Within PBEsol on rescaled r2SCAN geometries, a free-standing 1.17 nm thick (10-10) film of Ru [P63/mmc] (10 atomic layers, both faces Ru-terminated and cut 0.78 Å above the next layer, with 8.7 H atoms/nm² adsorbed in an ordered layer on the top face) (remark: this method missed its lab check on elements' work functions) is found to have a work function Φ averaged over both faces of 5.08 eV.
Within RPBE//r2SCAN+rVV10, a rearranged form of bare C54-TiSi2(001), after adsorbing 15.3 O per nm² (1.57 nm² cell) (remark: a rebuilt layer, which a real surface needn't reach) is found to have a Φ of 4.51 eV and a ΔΦ relative to the unmodified surface of 0.21 eV.
initially bare ZrN(100), after adsorbing 2.4 H per nm² (0.84 nm² cell) was studied in rev-vdW-DF2//r2SCAN+rVV10, where its Φ equals 4.25 eV and its ΔΦ relative to the unmodified surface equals 1.53 eV.
A free-standing 0.87 nm thick (0001) film of TaSi2 [P6222] (4 atomic layers) was studied in DFT-r2SCAN (remark: this method missed its lab check on elements' work functions), where its work function Φ equals 4.17 eV.
Within DFT-r2SCAN, a suspended (101)-oriented film, 2 nm in thickness, of tetragonal Al3Zr [I4/mmm] (D023 structure, 41 atomic layers, both faces Al-terminated and cut 0.49 Å above the next Al layer) (remark: this method missed its lab check on elements' work functions) is found to have a work function Φ of 4.70 eV.
Within PBEsol on rescaled r2SCAN geometries, a suspended (110)-oriented film, 0.7 nm in thickness, of cubic Nb [Im-3m] (3 atomic layers, with 6.4 H atoms/nm² adsorbed in an ordered layer on the top face) (remark: this method missed its lab check on elements' work functions) is found to have a work function Φ averaged over both faces of 4.52 eV.